Simulation summary

Q: What does DFT (PBE) give for AlB2-type ThAl$_2$ (10$\bar{1}$2)?
A: The specific surface energy is 1.5 J m⁻².